{"formula": "diamond-cubic Ge", "sg": "Fd-3m, cubic", "case": "complex of nitrogen on a lattice site and gallium on a lattice site, at the measured lattice, charge -1, spin 1/2, about C3v symmetry, nucleus: Ge with 4 Ge at 2.45 to 2.47 Å, 6.36 Å from the atom with the most spin, mean of 6 alike", "xc": "r²SCAN on HSE06 geometries", "remark": "the cell is far too small for this state; sensitive to the k-mesh", "net spin on the atom (in its Voronoi cell) [electrons]": 0.013}
{"formula": "ferroelectric orthorhombic HfO2", "case": "complex of hafnium-site titanium and hafnium-site magnesium, charge -1, spin 1/2, about C1 symmetry, nucleus: Hf with 7 O at 2.03 to 2.27 Å, 2.24 Å from the atom with the most spin", "xc": "PBEsol on HSE06 geometries", "remark": "this charge is never the stable one; the electron may be partly the host's own", "net spin on the atom (in its Voronoi cell) [electrons]": -0.010}
{"formula": "monoclinic ZrO2", "case": "zirconium-site iridium, charge -2, spin 1/2, about C1 symmetry, nucleus: Ir with 4 O at 1.93 to 2.07 Å and 1 Zr at 2.83 Å, part of the defect and with the most spin", "xc": "DD-PBE0 on HSE06 geometries", "remark": "this charge is never the stable one", "net spin on the atom (in its Voronoi cell) [electrons]": 0.820}
{"formula": "cubic Y2O3", "sg": "Ia-3, cubic", "case": "complex of yttrium-site silicon and yttrium-site silicon, charge +1, spin 1/2, on the Y site with 6 O at a mean 2.28 Å and the Y site with 6 O at a mean 2.28 Å, about C1 symmetry, nucleus: Si with 4 O at 1.65 to 1.70 Å, part of the defect, 3.63 Å from the atom with the most spin", "xc": "PBEsol on HSE06 geometries", "remark": "this charge is never the stable one", "net spin on the atom (in its Voronoi cell) [electrons]": 0.001}
{"formula": "c-Si", "case": "complex of selenium on a lattice site and platinum on a lattice site, charge +1, spin 1/2, about C1 symmetry, nucleus: Si with 4 Si at 2.35 to 2.36 Å, 5.93 Å from the atom with the most spin", "xc": "DD-PBE0 on HSE06 geometries", "remark": "sensitive to the k-mesh", "net spin on the atom (in its Voronoi cell) [electrons]": 0.035}
{"formula": "4H-SiC", "sg": "P63mc", "case": "vanadium (V, which isn't a vacancy) on Si's site next to interstitial C, 4H polytype, charge 0, spin 1/2, on the quasi-cubic site of Si, about Cs symmetry, nucleus: Si with 4 C at 1.86 to 1.90 Å, 2.96 Å from the atom with the most spin, mean of 2 alike", "xc": "r²SCAN on HSE06 geometries", "net spin on the atom (in its Voronoi cell) [electrons]": 0.011}
{"formula": "HfZrO4", "sg": "Pc", "case": "La on Zr's site next to W on Hf's site, polar orthorhombic phase, Hf and Zr in alternate (001) planes, charge -3, spin 1, about C1 symmetry, nucleus: La with 8 O at 2.22 to 2.65 Å, part of the defect, 3.66 Å from the atom with the most spin", "xc": "PBEsol on HSE06 geometries", "net spin on the atom (in its Voronoi cell) [electrons]": 0.015}
{"formula": "wurtzite GaN", "sg": "P63mc, hexagonal", "case": "gallium-site calcium, charge +1, spin 1, about Cs symmetry, nucleus: Ga with 4 N at 1.93 to 1.95 Å, 4.68 Å from the atom with the most spin, mean of 2 alike", "xc": "r²SCAN on HSE06 geometries", "net spin on the atom (in its Voronoi cell) [electrons]": 0.003}